Calculated properties

compound; space group; functional; calculated electronic band gap [eV]
Th4PaO10; I4/m; hybrid DFT (HSE06); 2.1
BaSr2Sb2; P-3m1; GW (G₀W₀@r²SCAN); 2.0